First-principles data

Rh2Ni4In2BC [I4/mmm] was studied in DFT-PBEsol, where its softest optical mode frequency at q = 0 (negative if unstable) equals 21.64 1/cm.
body-centered cubic molybdenum (-1% [110] uniaxial strain) was studied in DFT-PBEsol, where its total EPC strength λ equals 0.425 and its electron MFP at 300 K equals 12.88 nm. When unstrained Mo (bcc, Im-3m) is measured, the electron–phonon coupling constant is 0.41 (by McMillan's formula, from McMillan equation with mu* = 0.13).
Hf2SnS4Se2 [P3m1] was studied in rVV10, where its volume equals 24.2 Å3/atom.
triclinic H3F2 [P1] (pressurized to 6 GPa) was studied in r2SCAN+D3(BJ) (remark: doubtful), where its lattice constant b equals 3.337 Å, its lattice parameter c equals 6.708 Å, its mean nearest-neighbour (NN) spacing equals 0.941 Å and its distance from hydrogen to the furthest atom in its first coordination sphere equals 0.995 Å.
monoclinic Zn5S2SeTe2 [Cm] was studied in DFT-PBEsol (remark: without LO-TO splitting), where its highest phonon wavenumber at q = 0 (without LO–TO splitting) equals 308 1/cm.
MoZnInF6 [P312] was studied in mBEEF, where its mh* (harmonic average over directions) equals 3.417 m₀ and its maximum local spin moment equals 2.618 μB.
Within DFT-PBEsol, tetragonal InGaAl2Sb4 [P-42m] is found to have a second-order elastic constant C13 of 38.13 GPa, a second-order elastic constant C33 of 74.72 GPa, a second-order elastic constant C44 of 34.62 GPa, a Poisson's ratio (Hill) of 0.273, a HV (empirical estimate) of 4.092 GPa and a polycrystalline longitudinal sound velocity of 4.174 km s⁻¹.
tetragonal Ni2AuGa [P4/mmm] ((001) in-plane biaxial strain of +1.2%) was studied in DFT-r2SCAN, where its volume equals 13.0 Å3/atom.
Within DFT-PBEsol, Nb2Ni3Co [R-3m] is found to have a theoretical band-gap energy of 0.00 eV.
Within DFT-HSE06, tetragonal KTlTe2 [I4/mcm] is found to have a formation energy of -0.62 eV/atom.
cubic Ti3VC4 [Pm-3m] was studied in DFT-r2SCAN, where its formation energy equals -0.93 eV/atom.
trigonal InAl2P2As [P3m1] was studied in DFT-r2SCAN, where its formation energy equals -0.57 eV/atom.
trigonal ordered Sn0.125Ge0.75Si0.125 [P3m1] (pressurized to 1.5 GPa) was studied in DFT (LDA), where its volume equals 22.3 Å3/atom.
tetragonal GaGe [P4/nmm] was studied in DFT-r2SCAN (remark: doubtful), where its Fermi-surface average of vF equals 11.88 10⁵ m/s.
hexagonal Zr4GaC2S [P-6m2] was studied in DFT-r2SCAN, where its theoretical band-gap energy equals 0.00 eV.
cubic MgYIr4 [F-43m] was studied in DFT (LDA) (remark: doubtful: it includes the strain energy of another functional's geometry), where its formation energy equals -0.50 eV/atom.